{"compound": "amorphous InGaZnO4 of low density (5.53 g/cm³)", "system": "In atom (bonded to 6 O; 3.60 Å from the defect) at an O vacancy holding two H (charge +2; as one H on metal and a hydroxyl; the missing O was bonded to 2 In and 1 Zn; nearest metals In at 2.1 Å, In at 2.1 Å, Zn at 2.6 Å, Zn at 3.6 Å and Zn at 3.6 Å)", "method": "r2SCAN meta-GGA", "remark": "not checked against measurements; a learned potential made the glass; without the cell's charged background, about 0.2 eV higher per unit of positive charge; with the core hole its sign may differ", "ΔE_B(In 1s, initial state) with respect to the pristine-film In average [eV]": 0.42, "initial-state chemical shift of the In 1s XPS binding energy from the same atom's defect-free value [eV]": 0.07}